Computed values

formula, space group, case, theory, remark, heat of formation [eV per atom]
TaWCo4, P-6m2, -, r²SCAN, "doubtful: a missing or small moment may come from starting with too little spin, or none", 0.06
AlGa3As2Sb2, P1, P1 order with 42% unlike pairs, r²SCAN, doubtful: it includes the strain energy of another functional's geometry, -0.33
Ta2NbPS10, Pmm2, -, PBE, doubtful: it includes the strain energy of another functional's geometry, -0.39
Ge7C, P3m1, -, PET-OMat-S (machine-learned potential), -, 0.34
InNaO, P4/mmm, -, RPBE, -, -0.82
Pb3ZrTi2O9, Pm, -, r²SCAN, -, -2.63
Ba2Hf7Se16, R-3, -, LDA, doubtful: it includes the strain energy of another functional's geometry, -1.37
FeCo3Si4, R3, -, PBE, doubtful: it includes the strain energy of another functional's geometry, -0.54
ordered Ge0.5Si0.5O2, Cmmm, -, SCAN, -, -2.38
Ga5NSb4, Imm2, -, PBE, -, -0.03
SrCo9Pb2, P4/mbm, -, PBE, -, 0.23
Ti3Mn3Sn2, P-6m2, -, SevenNet-l3i5 (machine-learned potential), -, -0.17
Mn6Co7Al16, Fm-3m, -, PBE, -, -0.33
Li4NiPdAs4, C2/m, -, revPBE, doubtful: it includes the strain energy of another functional's geometry, -0.46
Ni4SiGe3, Pmn21, -, PBEsol, -, -0.42
SbAlSe2Te, -, two-dimensional crystal, MACE-MPA-0 (machine-learned potential), -, -0.39